Calculated properties

compound & symmetry & case & theory & mean Bader charge on 2 B atoms at 4.1 Å from the defect centre [e] \\
\hline
BN & F-43m & C on N's site, charge +1 & DFT (r2SCAN) & 2.19 \\